DFT results

Crystal, Space group, System, Theory, Ionization potential [eV], experiment
trigonal Te, P3121, "(0001) surface, 17.9 Å film", r²SCAN, 5.2, Te (P3121): ionisation energy = 4.9 eV (photoemission threshold)
CdBaAsF, "P4/nmm, tetragonal", "(100) surface, 8.8 Å film", PBEsol, 3.5, -